Calculated properties

crystal & symmetry & theory & Debye temperature Θ$_{D}$ from the average sound velocity [K] \\
\hline
cubic Sc$_{2}$CuAg & Fm$\bar{3}$m, No. 225 & PET-OMat-S (machine-learned potential) & 273.6 \\
tetragonal YScN$_{2}$ & P4/mmm, No. 123 & PET-MAD-S 1.6 (machine-learned potential) & 715.0 \\
rhombohedral LaY$_{2}$ScO$_{6}$ & R3, No. 146 & SevenNet-l3i5+D3(BJ) (machine-learned potential) & 455.9 \\
trigonal MgPb$_{2}$Br$_{6}$ & P$\bar{3}$1m, No. 162 & PBEsol & 153.2 \\